## Mg3Sn (P63/mmc)
DFT (PBEsol) results
density: 3.604 g/cm³
mean distance to the nearest neighbour: 3.129 Å
lattice constant a: 6.277 Å
lattice constant c: 5.174 Å
mean distance from the Sn site to its 9 nearest neighbours: 3.147 Å

## Fe2PBr (P4mm), spins alternating (110) planes
PBE+D3(BJ) results
density: 5.267 g/cm³
mean distance to the nearest neighbour: 2.264 Å

## Zr4Co7Ge6 (Im-3m), -0.5% axial strain in the [110] direction
DFT (PBE) results
density: 8.250 g/cm³
mean distance to the nearest neighbour: 2.514 Å
shortest distance from Co to its first shell of neighbours: 2.423 Å
longest distance from Co to its first shell of neighbours: 2.518 Å
mean transverse strain: 0.120 %

## PbSnPBi (R3m)
PBE+D3(BJ) results
density: 6.304 g/cm³
mean distance to the nearest neighbour: 2.671 Å
lattice constant a: 4.376 Å
lattice constant c: 26.97 Å
mean distance from the Bi site to its 3 nearest neighbours: 2.905 Å

## ScTaO4 (P-4m2)
r2SCAN meta-GGA results
density: 7.587 g/cm³
mean distance to the nearest neighbour: 2.017 Å
lattice constant a: 3.497 Å
lattice constant c: 5.189 Å
mean distance from the Sc site to its 4 nearest neighbours: 2.056 Å

## Ti2Rh5Ni2Al5 (P4mm)
DFT (PBEsol) results
density: 7.777 g/cm³
mean distance to the nearest neighbour: 2.552 Å
lattice constant a: 2.917 Å
lattice constant c: 21.64 Å
mean distance from the Ni site to its 8 nearest neighbours: 2.526 Å

## Ni5Cd4Ga (P4/m)
DFT (PBE) results
density: 9.114 g/cm³
mean distance to the nearest neighbour: 2.581 Å
lattice constant a: 7.112 Å
lattice constant c: 2.928 Å
mean distance from the Cd site to its 14 nearest neighbours: 2.895 Å

## CoMn (Pm-3m)
DFT (PBEsol) results
density: 8.531 g/cm³
mean distance to the nearest neighbour: 2.433 Å
lattice constant a: 2.809 Å
mean distance from the Mn site to its 8 nearest neighbours: 2.433 Å